Calculated properties

DFT-r2SCAN run on amorphous InGaZnO4 of low density (5.53 g/cm³), O atom (bonded to 1 In, 2 Ga and 1 Zn; 2.46 Å from the defect) at interstitial H (charge -1; as H on metal; nearest metals Ga at 1.6 Å, Zn at 2.0 Å, Ga at 2.6 Å, Zn at 3.1 Å and In at 3.2 Å) (remark: such values missed their lab check; a learned potential made the glass; usually not the lowest form at this charge) finished: quadrupole coupling C_Q of ¹⁷O = -1.83 MHz, field-gradient asymmetry η = 0.59